Computed values

formula & symmetry & system & method & remark & result & experiment \\
\hline
Ru$_2$MnSe$_5$ & Cmc2$_1$, No. 36 & - & DFT (r2SCAN) & - & magnetic moment 0.0 μB/atom & - \\
Mo$_5$P$_3$ & P2$_1$/m, No. 11 & compare: mixture & BEEF-vdW against the same mixture relaxed again & - & energy in BEEF-vdW above the mixture of its competing phases 21 meV per atom & - \\
VSnO$_4$ & Cmmm, No. 65 & - & r2SCAN+U & - & shear modulus 117 GPa; Young's modulus 301 GPa & - \\
BaMg2P2 & I4/mmm & - & HSEsol & - & volume 23 Å³/atom & - \\
Ge$_3$SiO$_8$ & Cmmm, No. 65 & - & HSEsol & - & formation energy -2.1 eV/atom & - \\
Bi & I-43d, No. 220 & - & r2SCAN+rVV10 & - & density 11.05 g/cm³; energy above competing phases 130 meV/atom; cohesive energy 2.39 eV/atom; states at Fermi level 0.58 per eV per atom & Bi (R-3m): cohesive energy = 2.15 eV per atom (0 K); Bi (rhombohedral, R-3m): density = 9.8 g/cm³ (298 K) \\
FeHf$_4$C$_3$P$_2$ & P2$_1$/m, No. 11 & (10-2)-oriented surface & DFT (r2SCAN) & - & work function 4.2 eV & - \\
La$_2$Ba$_3$Sb$_4$ & C2/c, No. 15 & - & DFT (r2SCAN) & - & magnetic moment 0.0 μB/atom & - \\
Mn3Fe & R-3m & - & DFT (r2SCAN) & - & magnetic moment 0.0 μB/atom & - \\
Cs2BaTiS5 & P21 & - & rev-vdW-DF2 & - & calculated band gap 0.5 eV & - \\
Mn$_2$MoC & Pnma, No. 62 & - & DFT (r2SCAN) & - & bulk modulus 178 GPa & - \\
VAg$_3$O$_4$ & R-3, No. 148 & - & DFT (r2SCAN) & - & density 6.53 g/cm³; energy above competing phases 64 meV/atom; cohesive energy 4.28 eV/atom & - \\
BiAg$_2$GeO$_5$ & P4/nmm, No. 129 & - & r2SCAN+rVV10 & - & density 7.32 g/cm³; energy above competing phases 204 meV/atom; cohesive energy 3.92 eV/atom; states at Fermi level 0.31 per eV per atom & - \\
InSe & I4/m, No. 87 & - & r2SCAN+rVV10 & - & density 5.13 g/cm³; energy above competing phases 39 meV/atom; cohesive energy 3.29 eV/atom & InSe (rhombohedral, R3m): density = 5.53 g/cm³ \\
Mn$_2$Zn$_{11}$Ba$_2$As$_2$Te$_6$Se$_6$ & P-4m2, No. 115 & - & r2SCAN+rVV10 & - & density 5.62 g/cm³; energy above competing phases 33 meV/atom; cohesive energy 3.13 eV/atom & - \\
Cu$_7$Ge$_8$Sb$_5$S$_{24}$ & P1, No. 1 & (011)-oriented surface & r2SCAN+rVV10 & may be polar & surface energy 0.4 J/m2 & - \\